DFT results

When an O vacancy (charge +2; 5.1 Å into the amorphous Al2O3 from the interface; nearest its centre are O at 2.2 Å, Al at 2.2 Å and Al at 2.2 Å) in a stack of amorphous Al2O3 on amorphous InGaZnO4 is calculated with PBEsol on HSE06 geometries (remark: atoms' shifts narrowly missed their lab check; one small model of the interface; includes a wider rearrangement of the stack), the change in initial-state O 1s binding energy caused by the defect at one atom 2.2 Å from its centre is 1.14 eV, the initial-state ΔBE(Al 2p) due to the defect (single atom, lower ΔBE of 2 site types 2.2 Å from defect center) is 0.50 eV, the change in Al 2p binding energy on introducing the defect (initial-state model, single atom, higher in value of 2 kinds of site 2.2 Å from the defect centre) is 0.93 eV, the defect-induced initial-state Al 2p binding-energy shift averaged over 2 atoms 2.3 Å from the defect center is 0.52 eV, the change in initial-state O 1s binding energy caused by the defect at one atom 2.4 Å from its centre is 0.46 eV and the change in initial-state O 1s binding energy caused by the defect at one atom 2.5 Å from its centre is 1.04 eV. When parallel bilayer MoSe2 on the sliding pathway with initial state AbA BcB and final state AbA CaC (under 0.5 GPa of vertical compressive stress, atomic planes lettered upward, capitals mark anions) is calculated with LDA (remark: not checked against measurements), the 2D elastic coefficient C11 for an individual layer is 124.4 N/m and the 2D elastic coefficient C12 for an individual layer is 26.0 N/m. When interstitial N in β-Ga2O3 in C2/m (charge +1, spin 1, about Cs symmetry, nucleus: N with 1 O at 1.22 Å and 2 Ga at 2.04 to 2.05 Å, part of the defect and with the most spin) is calculated with DD-PBE0 on HSE06 geometries, the isotropic part of the nitrogen-14 hyperfine tensor is 16.4 MHz, the ¹⁴N anisotropic hyperfine constant b (A∥ = a + 2b) is -15.7 MHz, the ¹⁴N quadrupole coupling constant e²qQ/h is 1.68 MHz and the spin density integrated over the atom's Voronoi cell is 1.076 electrons. When gaseous Ru(CO)4(OH2) (name: aquatetracarbonylruthenium) is calculated with ωB97X-D3(BJ), the zero point energy (ZPE) is 1.586 eV. We ran HSE06 on V_O + N near the interface of a-SiO2 on a-InGaZnO4 (model 2) (at a depth of 2.3 Å in amorphous InGaZnO4 from interface 1) (remark: one site in one model) and found that its net spin magnetic moment in charge state +2 is 1 μB, its nearest-neighbour distance of the N atom (N–O), q = +2 is 1.318 Å, its atomic charge of N in the intrinsic atomic orbital basis, charge state +2 is -0.44 e and its largest atomic Hirshfeld spin population, on N, charge state +2 is 0.45 μB. We ran HSE06 on an O vacancy in an Mo(110)-electrode stack of amorphous SiO2 holding 1.8 more O per nm² (2-fold Si-coordinated site in a-SiO2, 3.6 Å from the electrode's outermost plane at interface 2, 8.9×10¹³ cm⁻²) (remark: one site in one model; includes a wider rearrangement of the stack; another form of the defect shifts it differently; only its sign was checked against measurements) and found that its change in the barrier to electrons at the gate electrode (positive when the effective work function goes up) is 0.05 eV. When gaseous RhOCl2 (name: dichlorooxorhodium) is calculated with CCSD(T)//ωB97X-D3(BJ) (remark: not checked against measurements; spin-contaminated), the electron affinity at the fixed neutral geometry is 2.85 eV. When the NO/NiAl(110) adsorption system with a bare substrate (molecularly adsorbed at 1.08 per nm²) is calculated with rev-vdW-DF2 (remark: the same calculation in r2SCAN+rVV10 missed its lab check), the adsorption energy, negative when adsorption is favourable is -2.03 eV. When substitutional N on the O site in amorphous In-Ga-O (In:Ga = 1:1) (on O site, pre-defect bond distances to Ga/In/In = 1.83/2.11/2.16 Å) is calculated with HSE06 (remark: a learned potential made the glass; not checked against measurements, and a related check on crystals missed; one site in one model), the (−1/+1) charge transition level above the VBM is 1.77 eV. When the gas-phase dissociative electron attachment e⁻ + CoCl2(PMe3) → CoCl(PMe3) + Cl⁻ is calculated with ωB97M-V//ωB97X-D3(BJ) (remark: not checked against measurements), the thermochemical reaction threshold ΔE(0 K) is -0.01 eV. We ran PBEsol ΔSCF on r2SCAN+rVV10 geometries on a surface Ti atom (bonded to 5 N, and to F of the adsorbate; 0.1 Å below the adsorbate-free surface's top heavy atom; one of 2 alike) beside intact adsorbed hexafluorobutadiene on clean TiN(100) surface (surface coverage 0.86 nm⁻²) (remark: its lab check passed, but had no case like this; partly dissociated, with a bond stretched by over 18%; at best metastable, as a reacted form is lower) and found that its Ti 2p3/2 CLS relative to the substrate component is 0.26 eV. When an F atom (bonded to Al of the surface; accepting an H bond from O; one of 2 alike) of reacted ClF3 (split into ClFO (with O from the slab, with no bond to the surface) and 2 × F (on Al)) on amorphous Al2O3 with 7.2 OH per nm² (coverage 0.90 per nm²) is calculated with HSE06 ΔSCF on r2SCAN+rVV10 geometries (remark: its lab check passed, but had no case like this; one small patch, and a learned potential made the glass; the surface is metastable, as it has a lower form; other products may be lower), the F 1s binding energy (referenced to the vacuum level of the adsorbate-free surface, calibrated to one measured line) is 688.84 eV.